In experiments on TiS2 (hexagonal, P-3m1), the density is 3.22 g/cm³. According to r2SCAN+D4, TiS₂ (R3̄m) has a mass density of 3.08 g cm⁻³ and a formation energy with respect to competing phases of 8 meV atom⁻¹.

According to r2SCAN, NbMoGa₈ (Pm3̄m) has a mass density of 5.95 g cm⁻³, a formation energy with respect to competing phases of 138 meV atom⁻¹, an E_coh per atom of 3.57 eV atom⁻¹ and an electronic density of states at the Fermi level N(EF) of 0.29 per eV per atom.

At the r2SCAN level, Nb₂CH (P3m1) shows a mass density of 7.40 g cm⁻³, a formation energy with respect to competing phases of -32 meV atom⁻¹, an E_coh per atom of 6.27 eV atom⁻¹ and an electronic density of states at the Fermi level N(EF) of 0.28 per eV per atom.

According to r2SCAN, Mg₃B₅C (Amm2) has a mass density of 2.82 g cm⁻³, a formation energy with respect to competing phases of 26 meV atom⁻¹, an E_coh per atom of 5.01 eV atom⁻¹ and an electronic density of states at the Fermi level N(EF) of 0.14 per eV per atom.

At the optB86b-vdW level, (SF3)(BF4) (P213) shows a mass density of 2.34 g cm⁻³ and a formation energy with respect to competing phases of 16 meV atom⁻¹.

In the lab, SeS (phase not stated) shows a density of 3.056 g/cm³ (273 K). According to r2SCAN, SeS (P3₁21) has a mass density of 3.25 g cm⁻³ and an E_coh per atom of 2.69 eV atom⁻¹.

According to r2SCAN+rVV10, Bi₂Sn₂S₅ (P3̄m1) has a mass density of 5.94 g cm⁻³, a formation energy with respect to competing phases of 58 meV atom⁻¹ and an E_coh per atom of 3.47 eV atom⁻¹.

According to r2SCAN+rVV10, Al2WSiON4 (P3m1) has a mass density of 6.01 g cm⁻³, a formation energy with respect to competing phases of 67 meV atom⁻¹ and an E_coh per atom of 6.33 eV atom⁻¹.

According to r2SCAN+rVV10, Au4SiSe4 (Pban) has a mass density of 7.79 g cm⁻³ and an E_coh per atom of 3.57 eV atom⁻¹.

According to r2SCAN, TaNb (Pm-3m) has a mass density of 12.62 g cm⁻³, a formation energy with respect to competing phases of 13 meV atom⁻¹, an E_coh per atom of 7.14 eV atom⁻¹ and an electronic density of states at the Fermi level N(EF) of 1.35 per eV per atom.

According to r2SCAN, Pt₅SbSe₃ (P2₁) has a mass density of 12.67 g cm⁻³, an E_coh per atom of 4.65 eV atom⁻¹ and an electronic density of states at the Fermi level N(EF) of 0.331 per eV per atom.

At the r2SCAN level, Ta₃Al₂C (P4₁32) shows a mass density of 11.50 g cm⁻³, a formation energy with respect to competing phases of -3 meV atom⁻¹, an E_coh per atom of 6.97 eV atom⁻¹ and an electronic density of states at the Fermi level N(EF) of 0.28 per eV per atom.

According to r2SCAN+rVV10, Ti₃Ru₂RhSiP₂ (Amm2) has a mass density of 7.21 g cm⁻³, a formation energy with respect to competing phases of 38 meV atom⁻¹, an E_coh per atom of 6.21 eV atom⁻¹ and an electronic density of states at the Fermi level N(EF) of 0.58 per eV per atom.

According to r2SCAN+rVV10, CaPdO₃ (Cmcm) has a mass density of 5.83 g cm⁻³, a formation energy with respect to competing phases of 8 meV atom⁻¹ and an E_coh per atom of 4.79 eV atom⁻¹.

According to r2SCAN, RuGa₃ (P4₂/mnm) has a mass density of 7.34 g cm⁻³, a formation energy with respect to competing phases of -69 meV atom⁻¹ and an E_coh per atom of 4.10 eV atom⁻¹.

At the r2SCAN+rVV10 level, RbInI₂ (Pnma) shows a mass density of 4.33 g cm⁻³, a formation energy with respect to competing phases of 14 meV atom⁻¹ and an E_coh per atom of 2.70 eV atom⁻¹.

According to r2SCAN, Ag2Hg2AsI3 (P-4m2) has a mass density of 6.36 g cm⁻³, a formation energy with respect to competing phases of 42 meV atom⁻¹ and an E_coh per atom of 1.87 eV atom⁻¹.

At the optB86b-vdW level, SnTa2Se4 (R-3m) shows a mass density of 8.34 g cm⁻³, a formation energy with respect to competing phases of -1 meV atom⁻¹ and an electronic density of states at the Fermi level N(EF) of 0.60 per eV per atom.

At the r2SCAN level, DyErNi₃P₃O (P4/nmm) shows a mass density of 8.07 g cm⁻³, a formation energy with respect to competing phases of 21 meV atom⁻¹ and an electronic density of states at the Fermi level N(EF) of 0.44 per eV per atom.

According to r2SCAN, ScNb₄MoB₁₂ (P6/mmm) has a mass density of 6.41 g cm⁻³, a formation energy with respect to competing phases of 51 meV atom⁻¹, an E_coh per atom of 6.83 eV atom⁻¹ and an electronic density of states at the Fermi level N(EF) of 0.32 per eV per atom.

According to r2SCAN+U, Cu₂ZnTi₂Ta₂O₁₂ (Pnn2) has a mass density of 6.74 g cm⁻³ and a formation energy with respect to competing phases of 26 meV atom⁻¹.

At the vdW-DF-cx level, Sn₂WS₂ (P6̄m2) shows a mass density of 7.43 g cm⁻³ and an electronic density of states at the Fermi level N(EF) of 0.319 per eV per atom.

According to r2SCAN, Li₃Ni₇TiO₁₁ (Cm) has a mass density of 5.60 g cm⁻³, a formation energy with respect to competing phases of 26 meV atom⁻¹, an E_coh per atom of 5.01 eV atom⁻¹ and an electronic density of states at the Fermi level N(EF) of 0.19 per eV per atom.

According to r2SCAN, LiBe2GaO4 (I-42m) has a mass density of 3.88 g cm⁻³, a formation energy with respect to competing phases of 86 meV atom⁻¹ and an E_coh per atom of 5.41 eV atom⁻¹.

According to r2SCAN+rVV10, MoI3 (Pmmn) has a mass density of 5.50 g cm⁻³, a formation energy with respect to competing phases of -46 meV atom⁻¹ and an E_coh per atom of 2.96 eV atom⁻¹.

At the r2SCAN+rVV10 level, In3BrCl3 (Pm-3m) shows a mass density of 4.08 g cm⁻³, a formation energy with respect to competing phases of 223 meV atom⁻¹, an E_coh per atom of 2.75 eV atom⁻¹ and an electronic density of states at the Fermi level N(EF) of 0.36 per eV per atom.

According to r2SCAN, Ga₂GeTe (I4̄2d) has a mass density of 5.32 g cm⁻³ and an E_coh per atom of 3.20 eV atom⁻¹.

At the r2SCAN+rVV10 level, InSn₃As (P4̄2m) shows a mass density of 5.63 g cm⁻³, a formation energy with respect to competing phases of 38 meV atom⁻¹, an E_coh per atom of 3.30 eV atom⁻¹ and an electronic density of states at the Fermi level N(EF) of 0.04 per eV per atom.

According to r2SCAN+rVV10, In₂TaW₃O₁₂ (Pn3̄m) has a mass density of 8.13 g cm⁻³, a formation energy with respect to competing phases of 169 meV atom⁻¹, an E_coh per atom of 6.21 eV atom⁻¹ and an electronic density of states at the Fermi level N(EF) of 0.30 per eV per atom.

According to r2SCAN, SiPS (Pnma) has a mass density of 2.32 g cm⁻³, a formation energy with respect to competing phases of 69 meV atom⁻¹ and an E_coh per atom of 4.06 eV atom⁻¹.

According to r2SCAN+rVV10, ordered CdSb₀.₅As₀.₅ (Pca2₁) has a mass density of 6.71 g cm⁻³, a formation energy with respect to competing phases of 2 meV atom⁻¹ and an E_coh per atom of 2.24 eV atom⁻¹.

At the r2SCAN+rVV10 level, YBi₆Sb₄As₃ (R3) shows a mass density of 8.05 g cm⁻³, a formation energy with respect to competing phases of 116 meV atom⁻¹ and an E_coh per atom of 3.02 eV atom⁻¹.